Simulation summary

Formula, Space group, Method, Bulk modulus [GPa], measured
Mn3FeAl4, P4/mmm, r2SCAN, 107, -
hafnium germanate, I41/amd, r2SCAN, 222, HfGeO4 (I41/a): bulk modulus 242 GPa
SnV2O6, P-31m, r2SCAN+rVV10, 230, -
Zr3BN, Cmcm, r2SCAN, 175, -
alpha-CoV2O6, C2/m, r2SCAN+U+rVV10, 100, -
fcc Fe23B6, -, r2SCAN, 191, -
NdAgSn, P63mc, r2SCAN+rVV10, 77, -
La2Pd5Ge2, P4/mmm, r2SCAN, 112, -